DFT results

HfSe<sub>5</sub> [Cmcm], scheme: MBD-FI, parts: layers by HSE06 without dispersion (on r2SCAN+D4's structures) => exfoliation energy E<sub>exf</sub> at the HSE06 level with no vdW term -0.5 meV/Å²
GeH<sub>6</sub>Li<sub>2</sub>O<sub>6</sub> [P-3], scheme: MBD-FI, parts: layers by HSE06 without dispersion (on r2SCAN+rVV10's structures) => exfoliation energy E<sub>exf</sub> at the HSE06 level with no vdW term 14.0 meV/Å²
Al<sub>2</sub>BiF<sub>3</sub>O<sub>3</sub> [P6<sub>3</sub>cm], scheme: MBD-FI, parts: layers by HSE06 without dispersion (on r2SCAN+D4's structures) => exfoliation energy E<sub>exf</sub> at the HSE06 level with no vdW term 36.2 meV/Å²
H<sub>2</sub>NaO<sub>4</sub>Sb [C2/m], scheme: MBD-FI, parts: layers by HSE06 without dispersion (on r2SCAN+rVV10's structures) => exfoliation energy E<sub>exf</sub> at the HSE06 level with no vdW term 30.2 meV/Å²
Cl<sub>5</sub>FN<sub>3</sub>Nb<sub>4</sub>Ti<sub>2</sub> [Cm], scheme: MBD-FI, parts: layers by HSE06 without dispersion (on r2SCAN+D4's structures) => exfoliation energy E<sub>exf</sub> at the HSE06 level with no vdW term -2.0 meV/Å²
AsO<sub>4</sub>Sb [P2<sub>1</sub>/m], scheme: MBD-FI, parts: layers by HSE06 without dispersion (on r2SCAN+D4's structures) => exfoliation energy E<sub>exf</sub> at the HSE06 level with no vdW term 4.8 meV/Å²
O<sub>9</sub>Te<sub>4</sub> [R-3], scheme: MBD, parts: layers by HSE06 without dispersion (on r2SCAN+D4's structures) => exfoliation energy E<sub>exf</sub> at the HSE06 level with no vdW term 5.0 meV/Å²
CdI2-type hafnium ditelluride, scheme: MBD-FI, parts: layers by HSE06 without dispersion (on r2SCAN+D4's structures) => exfoliation energy E<sub>exf</sub> at the HSE06 level with no vdW term 1.0 meV/Å²
LiBiO2(OH)2 [C2/m], scheme: MBD-FI, parts: layers by HSE06 without dispersion (on r2SCAN+D4's structures) => exfoliation energy E<sub>exf</sub> at the HSE06 level with no vdW term 28.9 meV/Å²
Mn<sub>13</sub>O<sub>30</sub>V<sub>2</sub> [R-3], scheme: MBD-FI, parts: layers by HSE06 without dispersion (on r2SCAN+U+rVV10's structures) => exfoliation energy E<sub>exf</sub> at the HSE06 level with no vdW term -2.3 meV/Å²
NbSe<sub>3</sub>Si [R-3], scheme: MBD-FI, parts: layers by HSE06 without dispersion (on r2SCAN+rVV10's structures) => exfoliation energy E<sub>exf</sub> at the HSE06 level with no vdW term -1.6 meV/Å²
MnCl<sub>2</sub> (manganese chloride) [P-3m1], scheme: MBD-FI, parts: layers by HSE06 without dispersion (on r2SCAN+rVV10's structures) => exfoliation energy E<sub>exf</sub> at the HSE06 level with no vdW term -2.7 meV/Å²
PSeSi [C2], scheme: MBD, parts: layers by HSE06 without dispersion (on r2SCAN+rVV10's structures) => exfoliation energy E<sub>exf</sub> at the HSE06 level with no vdW term -1.2 meV/Å²
H<sub>2</sub>TeO<sub>4</sub> (metatelluric acid) [P2<sub>1</sub>/c], scheme: MBD, parts: layers by HSE06 without dispersion (on r2SCAN+rVV10's structures) => exfoliation energy E<sub>exf</sub> at the HSE06 level with no vdW term -0.4 meV/Å²
Ca<sub>8</sub>H<sub>16</sub>O<sub>15</sub>Te [Cm], scheme: MBD-FI, parts: layers by HSE06 without dispersion (on r2SCAN+rVV10's structures) => exfoliation energy E<sub>exf</sub> at the HSE06 level with no vdW term -2.5 meV/Å²
TaTe<sub>2</sub> (tantalum ditelluride) [C2/c], scheme: MBD-FI, parts: layers by HSE06 without dispersion (on r2SCAN+D4's structures) => exfoliation energy E<sub>exf</sub> at the HSE06 level with no vdW term -0.7 meV/Å²
1T-vanadium disulfide, scheme: MBD-FI, parts: layers by HSE06 without dispersion (on r2SCAN+rVV10's structures) => exfoliation energy E<sub>exf</sub> at the HSE06 level with no vdW term -4.4 meV/Å²
O<sub>7</sub>STe<sub>2</sub> [Pmn2<sub>1</sub>], scheme: MBD, parts: layers by HSE06 without dispersion (on r2SCAN+D4's structures) => exfoliation energy E<sub>exf</sub> at the HSE06 level with no vdW term 22.5 meV/Å²
Mn(AsF<sub>6</sub>)<sub>2</sub> (manganese(II) hexafluoroarsenate) [P2<sub>1</sub>], scheme: MBD-FI, parts: layers by HSE06 without dispersion (on r2SCAN+U+rVV10's structures) => exfoliation energy E<sub>exf</sub> at the HSE06 level with no vdW term -4.1 meV/Å²
HfTe3 [P21/m], scheme: MBD-FI, parts: layers by the tool for HSE06 with many-body dispersion => exfoliation energy E<sub>exf</sub> at the HSE06 level with no vdW term 1.8 meV/Å²
O<sub>14</sub>V<sub>2</sub>W<sub>3</sub> [P1], scheme: MBD-FI, parts: layers by HSE06 without dispersion (on r2SCAN+D4's structures) => exfoliation energy E<sub>exf</sub> at the HSE06 level with no vdW term 5.0 meV/Å²
SbO2(OH) [P-1], scheme: MBD-FI, parts: layers by HSE06 without dispersion (on r2SCAN+D4's structures) => exfoliation energy E<sub>exf</sub> at the HSE06 level with no vdW term 15.0 meV/Å²
rhombohedral antimony(III) telluride [R-3m], scheme: MBD-FI, parts: layers by HSE06 without dispersion (on r2SCAN+rVV10's structures) => exfoliation energy E<sub>exf</sub> at the HSE06 level with no vdW term 1.4 meV/Å²